When Au on Si's site next to C on Si's site in diamond cubic Si (Fd-3m) (charge -1, spin 1, about C3v symmetry, nucleus: Si with 4 Si at 2.35 to 2.38 Å, 5.51 Å from the atom with the most spin, mean of 3 alike) is calculated with r2SCAN on HSE06 geometries, the site spin magnetisation (Voronoi-cell integration) is 0.008 electrons.
We ran r2SCAN on HSE06 geometries on Mo on Hf's site in monoclinic HfO2 (P21/c) (charge -1, spin 3/2, about C1 symmetry, nucleus: Hf with 7 O at 2.03 to 2.24 Å, 3.35 Å from the atom with the most spin) and found that its site spin magnetisation (Voronoi-cell integration) is 0.010 electrons.
We ran DD-PBE0 on HSE06 geometries on the complex formed by the oxygen interstitial and an aluminum substitutional on silicon in β-trisilicon tetranitride (charge 0, spin 1/2, about C1 symmetry, nucleus: Si with 4 N at 1.70 to 1.78 Å, 2.43 Å from the atom with the most spin) and found that its site spin magnetisation (Voronoi-cell integration) is 0.001 electrons.
We ran PBEsol on HSE06 geometries on interstitial Fe in 4H-SiC (P63mc) (4H polytype, charge -1, spin 1/2, about C1 symmetry, nucleus: Si with 4 C at 1.88 to 2.03 Å and 1 Fe at 2.19 Å, 2.19 Å from the atom with the most spin) and found that its site spin magnetisation (Voronoi-cell integration) is 0.015 electrons.
We ran DD-PBE0 on HSE06 geometries on the complex formed by a phosphorus substitutional on silicon and a magnesium substitutional on silicon in alpha-quartz silicon dioxide (No. 154) (charge 0, spin 1/2, about C1 symmetry, nucleus: Si with 4 O at 1.60 to 1.65 Å, 1.65 Å from the atom with the most spin) (remark: HSE06, which gave the structure, may spread the hole too far) and found that its site spin magnetisation (Voronoi-cell integration) is -0.005 electrons.
When a vacancy on the nitrogen sublattice in sinoite (disilicon dinitride oxide) (charge +2, spin 1/2, about C1 symmetry, nucleus: Si with 1 O at 1.62 Å and 3 N at 1.71 to 1.75 Å, 2.91 Å from the atom with the most spin) is calculated with r2SCAN on HSE06 geometries (remark: this charge is never the stable one), the site spin magnetisation (Voronoi-cell integration) is 0.006 electrons.
We ran r2SCAN on HSE06 geometries on a vacancy on the indium sublattice in InGaZnO4 (indium gallium zinc oxide) (No. 10) (Ga and Zn ordered in rows, charge 0, spin 1/2, on the In site with 6 O at a mean 2.19 Å, about C1 symmetry, nucleus: O with 1 O at 1.31 Å, 1 Zn at 2.22 Å and 1 In at 2.39 Å, 1.31 Å from the atom with the most spin) (remark: the state is in doubt) and found that its site spin magnetisation (Voronoi-cell integration) is 0.458 electrons.
We ran hybrid DFT (HSE06) on a vacancy on the silicon sublattice in zinc-blende SiGe (an ordered alloy, charge -2, spin 1, about C3v symmetry, nucleus: Si with 4 Ge at 2.40 to 2.44 Å, 2.44 Å from the atom with the most spin, mean of 6 alike) (remark: the ground state is unsure) and found that its site spin magnetisation (Voronoi-cell integration) is 0.058 electrons, its s-projected spin magnetization within the atom's PAW sphere is 0.004 electrons, its integrated p spin density inside the atomic PAW sphere is 0.017 electrons and its d contribution to the site's PAW-sphere spin magnetisation is 0.003 electrons.
When an aluminum substitutional on zirconium in HfZrO4 (hafnium zirconate) (No. 7) (polar orthorhombic phase, Hf and Zr in alternate (001) planes, charge +1, spin 1, about C1 symmetry, nucleus: Hf with 7 O at 2.09 to 2.21 Å, 2.17 Å from the atom with the most spin) is calculated with hybrid DFT (HSE06) (remark: a lower, rearranged state exists), the site spin magnetisation (Voronoi-cell integration) is -0.012 electrons, the s-projected spin magnetization within the atom's PAW sphere is -0.001 electrons, the integrated p spin density inside the atomic PAW sphere is -0.001 electrons and the d contribution to the site's PAW-sphere spin magnetisation is -0.011 electrons.